DFT results

transition-state theory on r2SCAN+rVV10 (no better than guessing on published processes) gives the initial uptake of bis(diethylamino)silane with no inhibitor on bare Cu(111) versus methylated amorphous SiO2 (a model of SiOCH), with 2.8 Si-CH3 and 1.4 OH per nm² (10 Pa precursor partial pressure) (remark: this method missed its lab check on sticking probabilities; first steps on ideal surfaces, not a film's selectivity; one patch of a glass that a learned potential made; the slab may have a lower form; this approach missed its lab check on selectivity; uptake on Cu(111) may be too high; uptake on SiOCH may be too high) a log10 of the ratio of the uptake rate on Cu(111) to that on SiOCH at 150 °C of 2.1, a log10 of the ratio of the uptake rate on Cu(111) to that on SiOCH at 250 °C of 3.2 and a log10 of the ratio of the uptake rate on Cu(111) to that on SiOCH at 350 °C of 3.9.